Task: estimate the HSE06 result for the (100) surface of Ni5Sn (Cmmm, No. 65) (5.5 Å thick film) (remark: doubtful).
Answer: work function φ 4.4 eV

Q: What does PBEsol give for the V_Ga (q = 0) defect in MnFeGa (I4mm, No. 107) (27-site supercell) (remark: doubtful)?
A: The mean radial shift ⟨Δr⟩ of the defect's first neighbours (negative if inward) is -0.032 Å and the largest atomic shift in the host crystal is 0.116 Å.

Q: What does r2SCAN give for SrMoO4 (Cmcm, No. 63)?
A: The ΔEf is -2.7 eV/atom.
When SrMoO4 (I41/a) is measured, the formation enthalpy is -1561.1 kJ/mol (298 K).

Q: What does HISS+SOC give for the (110) surface of Zr3Au (P4/mmm, No. 123) (4.5 Å thick film)?
A: The work function φ is 4.0 eV.

Task: estimate the LDA result for Hf3Ti2NbCoSb2 (Amm2).
Answer: mean atomic volume 18 Å³ per atom

Task: estimate the LDA result for a neutral Sc vacancy (next to 1 Bi, 2 Ge and 3 Te) in Sc8Ge3BiTe4 (R-3m) (32-atom cell).
Answer: density of states N(E) averaged over approximately EF ± 0.4 eV 0.328 states/eV per atom

Task: estimate the PBEsol result for the (10-11) surface of AlB2-type HfB2 (P6/mmm, No. 191) (19.2 Å thick film).
Answer: computed electronic band gap 0.0 eV
In the lab, bulk HfB2 (P6/mmm) shows a band gap of 0 eV (a metal, no gap).

Task: estimate the HSE06 result for MnAl3 (P4_2/mnm, No. 136).
Answer: computed electronic band gap 0.4 eV
As measured, MnAl3 (phase not stated) has a band gap of 0 eV (metallic, no gap).

Task: estimate the HSE12 result for Ti5Pt3 (P-4m2, No. 115).
Answer: density of states N(E) averaged over approximately EF ± 0.4 eV 0.429 states/eV per atom

Task: estimate the PBEsol result for the (10-10) surface of HfMn2 (P6_3/mmc, No. 194) (8.4 Å thick film).
Answer: work function φ 3.8 eV

Q: What does optB88-vdW give for the Sn_Pt defect in PtSi2 (Pnnm, No. 58) (sublattice concentration 1/8)?
A: The density of states N(E) averaged over approximately EF ± 0.4 eV is 0.281 states/eV per atom.

Task: estimate the BEEF-vdW result for Ni substituting for Pd in Pd3In7 (Im-3m) (1 in 12).
Answer: density of states N(E) averaged over approximately EF ± 0.4 eV 0.241 states/eV per atom

Task: estimate the HSE12s result for a neutral P interstitial in In8P7As (Pmmm) (32-atom cell).
Answer: density of states N(E) averaged over approximately EF ± 0.4 eV 0.211 states/eV per atom

Task: estimate the HSE06 result for half-Heusler NbCoGe.
Answer: computed widest gap in the density of states around EF 1.663 eV and computed occupied-unoccupied gap 1.663 eV

Q: What does HISS give for the (10-11) surface of Ti2N (P-31m, No. 162) (12.9 Å thick film)?
A: The work function φ is 2.8 eV.

Q: What does PET-MAD-S 1.6 (machine-learned potential) give for Rh2Sn3 (P6_3/mmc, No. 194)?
A: The arithmetic mean of the Voigt and Reuss shear moduli is 40.10 GPa, the polycrystalline Young's modulus (Hill) is 107.4 GPa, the C11 is 148.1 GPa, the C12 is 94.03 GPa, the C13 is 88.44 GPa and the C33 is 163.7 GPa.